Simulation summary

Within r2SCAN with independent particles and HSE06's gap, at 1550 nm, Li4Cd3ZnP4 (I-42m) (gap: HSE06, wavelength: 1550, thickness: 500) is found to have a refractive index at 1550 nm, if that lies below the direct gap of 3.01 and a birefringence at 1550 nm, if that lies below the direct gap of 0.006. Ga6S7 (P-3m1) (gap: own, wavelength: 1550, thickness: 500) was studied in r2SCAN with independent particles and r2SCAN's gap, at 1550 nm, where its refractive index at 1550 nm, if that lies below the direct gap equals 2.56 and its birefringence at 1550 nm, if that lies below the direct gap equals 0.005. Within r2SCAN with independent particles and HSE06's gap, at 1550 nm, RbBaLaTi3O9 (Cm) (gap: HSE06, wavelength: 1550, thickness: 500) is found to have a refractive index at 1550 nm, if that lies below the direct gap of 2.23 and a birefringence at 1550 nm, if that lies below the direct gap of 0.053. sulvanite-type Cu3TaTe4 (gap: HSE06, wavelength: 1550, thickness: 500) was studied in r2SCAN+rVV10 with independent particles and HSE06's gap, at 1550 nm, where its refractive index at 1550 nm, if that lies below the direct gap equals 3.10 and its birefringence at 1550 nm, if that lies below the direct gap equals 0.000.